Computed values

* HfO$_2$ (space group Pca2$_1$, orthorhombic), complex formed by a titanium dopant on a hafnium site and an yttrium dopant on a hafnium site (TiHf–YHf), charge 0, spin 1/2, about C1 symmetry, nucleus: O with 3 Hf at 2.05 to 2.15 Å, 2.71 Å from the atom with the most spin: PBEsol on HSE06 geometries (remark: a lower, rearranged state exists; the electron may be partly the host's own) ¹⁷O isotropic hyperfine coupling constant -4.48 MHz, axial component of the ¹⁷O hyperfine tensor, (A∥ − A$_{iso}$)/2 -9.44 MHz, electric quadrupole interaction constant eQV_zz/h of O-17 0.83 MHz, integrated spin magnetization in the atom's Voronoi volume 0.059 electrons
* ordered Hf$_{0.5}$Zr$_{0.5}$O$_2$ (space group Pc, monoclinic), complex formed by an aluminum dopant on a zirconium site and a tantalum dopant on a hafnium site (AlZr–TaHf), polar orthorhombic phase, Hf and Zr in alternate (001) planes, charge -1, spin 1/2, about C1 symmetry, nucleus: O with 2 Zr at 2.03 to 2.17 Å and 1 Hf at 2.11 Å, 3.58 Å from the atom with the most spin: r2SCAN on HSE06 geometries (remark: in a test radical the isotropic part was over 25% off the all-electron value) ¹⁷O isotropic hyperfine coupling constant -6.76 MHz, axial component of the ¹⁷O hyperfine tensor, (A∥ − A$_{iso}$)/2 -1.10 MHz
* m-ZrO$_2$, tungsten dopant on a zirconium site (WZr), charge -1, spin 3/2, about C1 symmetry, nucleus: O with 3 Zr at 2.09 to 2.16 Å, 2.76 Å from the atom with the most spin: hybrid DFT (HSE06) ¹⁷O isotropic hyperfine coupling constant -13.5 MHz, axial component of the ¹⁷O hyperfine tensor, (A∥ − A$_{iso}$)/2 -1.61 MHz, electric quadrupole interaction constant eQV_zz/h of O-17 1.60 MHz, quadrupole asymmetry parameter 0.41, integrated spin magnetization in the atom's Voronoi volume 0.056 electrons, spin-up minus spin-down s occupation in the atom's PAW sphere 0.004 electrons
* α-Al$_2$O$_3$, complex formed by a gallium dopant on an aluminum site and an oxygen self-interstitial (Ga$_{\mathrm{Al}}$–O$_{\mathrm{i}}$), charge +1, spin 1/2, about C1 symmetry, nucleus: O with 3 Al at 1.87 to 1.99 Å and 1 Ga at 1.90 Å, 2.36 Å from the atom with the most spin: DD-PBE0 on HSE06 geometries ¹⁷O isotropic hyperfine coupling constant -8.04 MHz, axial component of the ¹⁷O hyperfine tensor, (A∥ − A$_{iso}$)/2 -5.53 MHz, electric quadrupole interaction constant eQV_zz/h of O-17 -2.75 MHz, integrated spin magnetization in the atom's Voronoi volume 0.028 electrons